| Crystal | Space group | Method | Result |
|---|---|---|---|
| tetragonal Bi1 La1 Y1 | I4/mmm | r2SCAN+rVV10 | mean Bader basin volume (La) 28.1 Å³; mean Bader basin volume (Y) 19.8 Å³; mean Bader basin volume (Bi) 43.6 Å³ |
| Ag2AsS2 | C2/m | r2SCAN meta-GGA | mean Bader basin volume (Ag) 21.3 Å³; mean Bader basin volume (As) 20.7 Å³; mean Bader basin volume (S) 25.3 Å³ |
| trigonal Ba1 O6 Te1 U1 | P3̄1c | r2SCAN meta-GGA | mean Bader basin volume (Ba) 26.7 Å³; mean Bader basin volume (U) 14.9 Å³; mean Bader basin volume (Te) 14.3 Å³; mean Bader basin volume (O) 17.4 Å³ |
| orthorhombic F4 Pd1 Ra1 | Cmc2₁ | r2SCAN meta-GGA | mean Bader basin volume (Ra) 27.9 Å³; mean Bader basin volume (Pd) 14.7 Å³; mean Bader basin volume (F) 14.8 Å³ |
| InTe | Pm-3m | r2SCAN+rVV10 | mean Bader basin volume (In) 22.8 Å³; mean Bader basin volume (Te) 33.4 Å³ |
| orthorhombic Ce1 Ni5 Si2 | Immm | r2SCAN meta-GGA | mean Bader basin volume (Ce) 18.6 Å³; mean Bader basin volume (Ni) 13.0 Å³; mean Bader basin volume (Si) 12.2 Å³ |
| rhombohedral Ba2 Ni1 Pt1 | R3m | r2SCAN+rVV10 | mean Bader basin volume (Ba) 43.4 Å³; mean Bader basin volume (Ni) 18.8 Å³; mean Bader basin volume (Pt) 29.1 Å³ |
| ScHf2Zr5 | I4/mmm | r2SCAN meta-GGA | mean Bader basin volume (Sc) 13.4 Å³; mean Bader basin volume (Hf) 28.2 Å³; mean Bader basin volume (Zr) 23.0 Å³ |
| orthorhombic lithium orthothiostannate | Pnma | r2SCAN meta-GGA | mean Bader basin volume (Li) 3.8 Å³; mean Bader basin volume (Sn) 18.2 Å³; mean Bader basin volume (S) 36.3 Å³ |
| Mn2CrVSe6 | R3 | r2SCAN meta-GGA | mean Bader basin volume (Mn) 11.2 Å³; mean Bader basin volume (Cr) 11.0 Å³; mean Bader basin volume (V) 10.9 Å³; mean Bader basin volume (Se) 26.9 Å³ |
| tetragonal Be1 Ge1 Na2 Te4 | I4̄ | r2SCAN+rVV10 | mean Bader basin volume (Na) 11.2 Å³; mean Bader basin volume (Be) 3.0 Å³; mean Bader basin volume (Ge) 20.1 Å³; mean Bader basin volume (Te) 49.4 Å³ |
| cubic lanthanum nickel manganite | Fm3̄m | r2SCAN+U | mean Bader basin volume (La) 17.4 Å³; mean Bader basin volume (Ni) 7.5 Å³; mean Bader basin volume (Mn) 6.2 Å³; mean Bader basin volume (O) 11.0 Å³ |